First-principles data

At the r²SCAN level, the oxygen vacancy neighboring a fluorine substitutional on oxygen (V_O–F_O) in cubic Sc2O3 (charge -1, atom: Sc with 4 O at 2.05 to 2.22 Å and 1 F at 2.55 Å, 2.0 Å from the defect) (remark: leaves out electrons in basins with no nucleus) shows a net Bader charge on Sc in the ground state of 1.37 e and a Δq_Bader(Sc) relative to the pristine bulk of -0.70 e.